Calculated properties

aqueous cleavage of the Si-O bond of SiF3-OSO2OH (a cluster model of SiO2 in sulfuric acid) by HF, explicit solvation by 3 further H2O, 1 mol dm⁻³ etchant, by an associative mechanism; ωB97M-V/SMD//B3LYP-D4 (remark: this method missed its lab check); effective activation Gibbs energy at 25 °C (maximum rise above the lowest preceding minimum, reactants included): 19.3 kJ mol⁻¹; log10 of the Eyring rate constant per bond (s⁻¹) at 25 °C and 1 M etchant: 9.4
H3PO4-aided aqueous reaction of water with the SiO2 model cluster Si(OH)2F-OSiH3 that breaks the Si–O bond, explicit solvation by 3 further H2O, 1 mol dm⁻³ etchant, by an associative mechanism; LC-ωPBE-D3(BJ)/SMD//B3LYP-D4 (remark: this method missed its lab check); effective activation Gibbs energy at 25 °C (maximum rise above the lowest preceding minimum, reactants included): 52.8 kJ mol⁻¹; log10 of the Eyring rate constant per bond (s⁻¹) at 25 °C and 1 M etchant: 3.6
the aqueous cleavage of the Si-N bond of Si(NH2)3-NH2 (a cluster model of silicon nitride) by HF with HCl, 3 further explicit waters, etchant at 1 mol/L, its parts already together, associative path; LC-ωPBE-D3(BJ)/SMD//B3LYP-D4 (remark: this method missed its lab check; ωB97M-V's Si-N barriers are far below those from measured etch rates); effective activation Gibbs energy at 25 °C (maximum rise above the lowest preceding minimum, reactants included): 44.8 kJ mol⁻¹; log10 of the Eyring rate constant per bond (s⁻¹) at 25 °C and 1 M preassociated etchant: 4.9
the aqueous cleavage of the Si-N bond of Si(NHSiH3)3-NH2 (a cluster model of silicon nitride) by F⁻, 3 further explicit waters, etchant at 1 mol/L, associative path; PBE0-D3(BJ)/SMD//B3LYP-D4 (remark: this method missed its lab check; ωB97M-V's Si-N barriers are far below those from measured etch rates); effective activation Gibbs energy at 25 °C (maximum rise above the lowest preceding minimum, reactants included): 65.2 kJ mol⁻¹; log10 of the Eyring rate constant per bond (s⁻¹) at 25 °C and 1 M etchant: 1.4
aqueous oxidation of the Si-Si bond of Si(OH)-Si at a corner of a ten-atom cage cut from silicon and capped with H, as on a (111) face (a cluster model of silicon) by H2O2, with 3 extra water molecules treated explicitly, 1 mol L⁻¹ etchant, oxidation via a multistep mechanism; ωB97M-V/C-PCM//B3LYP-D4 (remark: this method missed its lab check); effective activation Gibbs energy at 25 °C (maximum rise above the lowest preceding minimum, reactants included): 100.2 kJ mol⁻¹; log10 of the Eyring rate constant per bond (s⁻¹) at 25 °C and 1 M etchant: -4.8
aqueous Ge(OH)3-H + H2O reaction (Ge-H cleavage), +3 explicit H2O, pure H2O, associative; DLPNO-CCSD(T)/CBS//B3LYP-D4 plus ωB97M-V/SMD solvation (remark: this method missed its lab check; ωB97M-V's barriers for Ge and SiGe are far above those from measured etch rates); effective activation Gibbs energy at 25 °C (maximum rise above the lowest preceding minimum, reactants included): 160.9 kJ mol⁻¹; log₁₀(k_TST/s⁻¹) per bond (pure H₂O, 25 °C): -15.4
H3O⁺-assisted Si–O bond cleavage by HF in the low-k organosilicate cluster model Si(CH3)(OH)2-OH in aqueous solution, associative alternative to the most favorable pathway found, 1 M etchant as a preformed complex, 3 added explicit waters; ωB97M-V/C-PCM//B3LYP-D4 (remark: this method missed its lab check); effective activation Gibbs energy at 25 °C (maximum rise above the lowest preceding minimum, reactants included): 72.2 kJ mol⁻¹
F⁻-induced Si–Ge bond scission in the SiGe model cluster Si(GeH3)2(OH)-GeH3 in water, explicit solvation by 3 further H2O, 1 mol dm⁻³ etchant, by an associative mechanism; r2SCAN-D4/SMD//B3LYP-D4 (remark: this method missed its lab check; ωB97M-V's barriers for Ge and SiGe are far above those from measured etch rates); effective activation Gibbs energy at 25 °C (maximum rise above the lowest preceding minimum, reactants included): 43.0 kJ mol⁻¹; log10 of the Eyring rate constant per bond (s⁻¹) at 25 °C and 1 M etchant: 5.3
Si–O bond cleavage in SiH3-OH by F⁻ in aqueous solution, explicit solvation by 3 further H2O, 1 mol dm⁻³ etchant, by an associative mechanism; PBE0-D3(BJ)/SMD//B3LYP-D4 (remark: this method missed its lab check; rough, as its top isn't a saddle); effective activation Gibbs energy at 25 °C (maximum rise above the lowest preceding minimum, reactants included): 80.8 kJ mol⁻¹; log10 of the Eyring rate constant per bond (s⁻¹) at 25 °C and 1 M etchant: -1.4
aqueous acid attack by H3O⁺ on cluster-modeled SiO2 (Si(OSiH3)2Cl-OSiH3) with hydrolytic Si-O bond rupture, 3 extra explicit H2O, [etchant] = 1 M, associative alternative to the lowest pathway found; r2SCAN-D4/SMD//B3LYP-D4 (remark: this method missed its lab check; a structure keeps a stray imaginary mode; probably too high, as the hydronium must stay beside the bond); effective activation Gibbs energy at 25 °C (maximum rise above the lowest preceding minimum, reactants included): 122.5 kJ mol⁻¹
the aqueous oxidation of the Ge-Si bond of Ge(OSiH3)(SiH3)2-SiH3 (a cluster model of SiGe under its native oxide) by peracetic acid, 3 further explicit waters, etchant at 1 mol/L, an alternative to the lowest path found, one-step oxidation; PBE0-D3(BJ)/SMD//B3LYP-D4 (remark: this method missed its lab check; ωB97M-V's barriers for Ge and SiGe are far above those from measured etch rates); effective activation Gibbs energy at 25 °C (maximum rise above the lowest preceding minimum, reactants included): 81.4 kJ mol⁻¹
the aqueous cleavage of the Ge-O bond of Ge(OH)3-OGe(OH)3 (a cluster model of GeO2) by H3PO4, 3 further explicit waters, etchant at 1 mol/L, associative path; LC-ωPBE-D3(BJ)/SMD//B3LYP-D4 (remark: this method missed its lab check); effective activation Gibbs energy at 25 °C (maximum rise above the lowest preceding minimum, reactants included): 38.4 kJ mol⁻¹; log10 of the Eyring rate constant per bond (s⁻¹) at 25 °C and 1 M etchant: 6.1
the aqueous cleavage of the Zn-O bond of Zn(OH)(H2O)2-OZn(OH)(H2O)2 (a cluster model of an oxide of In, Ga, Zn or Sn, such as IGZO or ITO) by H2SO4, 3 further explicit waters, etchant at 1 mol/L, its parts already together, an alternative to the lowest path found, a path on which the metal first binds the new group; LC-ωPBE-D3(BJ)/SMD//B3LYP-D4 (remark: this method missed its lab check; the metal has fewer neighbors than in many solids, so may react far more easily than its film; the metal may hold too few waters; ωB97M-V's barriers on metals are below measured ones; forms with a further bridge, which can be much lower, were left out); effective activation Gibbs energy at 25 °C (maximum rise above the lowest preceding minimum, reactants included): 47.1 kJ mol⁻¹
Si(CH3)3–OSiH3 + NH3 (aqueous Si–O cleavage, low-k organosilicate cluster model), explicit solvation by 3 further H2O, 1 mol dm⁻³ etchant, by an associative mechanism; r2SCAN-D4/SMD//B3LYP-D4 (remark: this method missed its lab check); effective activation Gibbs energy at 25 °C (maximum rise above the lowest preceding minimum, reactants included): 106.3 kJ mol⁻¹; log10 of the Eyring rate constant per bond (s⁻¹) at 25 °C and 1 M etchant: -5.8
cleavage of the germanium–hydrogen bond by aqueous F⁻ in germanium modeled as a Ge(GeH3)F2–H cluster, explicit solvation by 3 further H2O, 1 mol dm⁻³ etchant, by an associative mechanism; ωB97M-V/C-PCM//B3LYP-D4 (remark: this method missed its lab check; ωB97M-V's barriers for Ge and SiGe are far above those from measured etch rates); effective activation Gibbs energy at 25 °C (maximum rise above the lowest preceding minimum, reactants included): 128.7 kJ mol⁻¹; log10 of the Eyring rate constant per bond (s⁻¹) at 25 °C and 1 M etchant: -9.8
aqueous Si–N bond cleavage in SiF3-N(SiH3)2 (Si3N4 cluster model) by H2O with the assistance of HF, 3 extra explicit H2O, [etchant] = 1 M, associative alternative to the lowest pathway found; ωB97M-V/SMD//B3LYP-D4 (remark: this method missed its lab check; a structure keeps a stray imaginary mode; ωB97M-V's Si-N barriers are far below those from measured etch rates); effective activation Gibbs energy at 25 °C (maximum rise above the lowest preceding minimum, reactants included): 71.1 kJ mol⁻¹
HF-promoted aqueous hydrolysis of the Si-Si bond of Si(SiH3)F2-SiH3 (Si cluster model), 3 extra explicit H2O, [etchant] = 1 M, associative alternative to the lowest pathway found; LC-ωPBE-D3(BJ)/SMD//B3LYP-D4 (remark: this method missed its lab check); effective activation Gibbs energy at 25 °C (maximum rise above the lowest preceding minimum, reactants included): 116.0 kJ mol⁻¹
the aqueous cleavage of the Si-N bond of Si(OH)3-NHCH3 (a cluster model of SiCN) by acid hydrolysis with H3O⁺, 3 further explicit waters, etchant at 1 mol/L, an alternative to the lowest path found, associative path; DLPNO-CCSD(T)/CBS//B3LYP-D4 plus ωB97M-V/SMD solvation (remark: this method missed its lab check; ωB97M-V's Si-N barriers are far below those from measured etch rates); effective activation Gibbs energy at 25 °C (maximum rise above the lowest preceding minimum, reactants included): 44.0 kJ mol⁻¹
aqueous cleavage of the Si-Si bond of Si(OSiH3)(SiH3)2-SiH3 (a cluster model of silicon under its native oxide) by water, alt. to lowest path found, associative mechanism, pure H₂O, 3 additional explicit H₂O; ωB97M-V/SMD//B3LYP-D4 (remark: this method missed its lab check); effective activation Gibbs energy at 25 °C (maximum rise above the lowest preceding minimum, reactants included): 117.8 kJ mol⁻¹
aqueous cleavage of the Si-O bond of Si(OSiH3)2(OH)-OSiH3 (a cluster model of SiO2) by water (helped by NH4⁺), explicit solvation by 3 further H2O, 1 mol dm⁻³ etchant, by an associative mechanism; ωB97M-V/C-PCM//B3LYP-D4 (remark: this method missed its lab check); effective activation Gibbs energy at 25 °C (maximum rise above the lowest preceding minimum, reactants included): 100.7 kJ mol⁻¹; log10 of the Eyring rate constant per bond (s⁻¹) at 25 °C and 1 M etchant: -4.8
the aqueous cleavage of the Si-O bond of Si(OH)F2-OSiH3 (a cluster model of SiO2) by acid hydrolysis with H3O⁺, 3 further explicit waters, etchant at 1 mol/L, associative path; DLPNO-CCSD(T)/CBS//B3LYP-D4 plus ωB97M-V/SMD solvation (remark: this method missed its lab check; probably too high, as the hydronium must stay beside the bond); effective activation Gibbs energy at 25 °C (maximum rise above the lowest preceding minimum, reactants included): 82.8 kJ mol⁻¹; log10 of the Eyring rate constant per bond (s⁻¹) at 25 °C and 1 M etchant: -1.7
attack of HF in water that breaks the Ge-Ge bond of Ge(GeH3)(SiH3)(OH)-GeH3 (a model cluster for SiGe), plus 3 explicit H2O, etchant conc. 1 M, proceeding directly with no adduct on a path other than the lowest found; ωB97M-V/C-PCM//B3LYP-D4 (remark: this method missed its lab check; rough, as a constrained structure stands in for a saddle; ωB97M-V's barriers for Ge and SiGe are far above those from measured etch rates); effective activation Gibbs energy at 25 °C (maximum rise above the lowest preceding minimum, reactants included): 150.9 kJ mol⁻¹
aqueous Si–N bond cleavage in Si(NH2)3-N(SiH3)2 (Si3N4 cluster model) by H2O with the assistance of H2SO4, 3 additional explicit water molecules, 1 M preassociated etchant, associative pathway; ωB97M-V/SMD//B3LYP-D4 (remark: this method missed its lab check; probably overstates the barrier, as another protonated group would leave first; ωB97M-V's Si-N barriers are far below those from measured etch rates); Gibbs free energy barrier at 25 °C (largest rise from the reactants or any preceding minimum, including off-path minima): 89.3 kJ mol⁻¹; log10 of the Eyring rate constant per bond (s⁻¹) at 25 °C and 1 M preassociated etchant: -2.9
the aqueous cleavage of the Si-N bond of Si(CH2SiH3)(OH)2-NHSiH3 (a cluster model of SiCN) by F⁻, 3 further explicit waters, etchant at 1 mol/L, associative path; LC-ωPBE-D3(BJ)/SMD//B3LYP-D4 (remark: this method missed its lab check; ωB97M-V's Si-N barriers are far below those from measured etch rates); effective activation Gibbs energy at 25 °C (maximum rise above the lowest preceding minimum, reactants included): 85.6 kJ mol⁻¹; log10 of the Eyring rate constant per bond (s⁻¹) at 25 °C and 1 M etchant: -2.2